Simulation summary

r²SCAN+SOC + a Boltzmann size-effect model gives CaAg₂ (space group Imma) (single-crystalline, specularity parameter p = 0, average over crystal orientations) (remark: not checked against measurements; its bulk resistivity comes from a calculation that missed its lab check) an electrical resistivity as a 5 nm thin film at 295 K of 22.8 μΩ cm, an electrical resistivity as a 10 nm thin film at 295 K of 15.9 μΩ cm, an electrical resistivity as a 20 nm thin film at 295 K of 12.0 μΩ cm and an electrical resistivity as a 50 nm thin film at 295 K of 9.56 μΩ cm.
PBEsol + a Boltzmann size-effect model gives Ta₃B₄ (space group Immm) (single-crystalline, specularity parameter p = 0, average over crystal orientations) (remark: not checked against measurements; its bulk resistivity comes from a calculation that missed its lab check) an electrical resistivity as a 5 nm thin film at 295 K of 18.8 μΩ cm, an electrical resistivity as a 10 nm thin film at 295 K of 14.1 μΩ cm, an electrical resistivity as a 20 nm thin film at 295 K of 11.5 μΩ cm and an electrical resistivity as a 50 nm thin film at 295 K of 9.94 μΩ cm.
r²SCAN+SOC + a Boltzmann size-effect model predicts that Pd3Be (space group Cmcm) (averaged over orientations, single crystal with fully diffuse surfaces) (remark: not checked against measurements; its bulk resistivity comes from a calculation that missed its lab check) has an electrical resistivity as a 5 nm thin film at 295 K of 17.6 μΩ cm, an electrical resistivity as a 10 nm thin film at 295 K of 12.1 μΩ cm, an electrical resistivity as a 20 nm thin film at 295 K of 9.10 μΩ cm and an electrical resistivity as a 50 nm thin film at 295 K of 7.16 μΩ cm.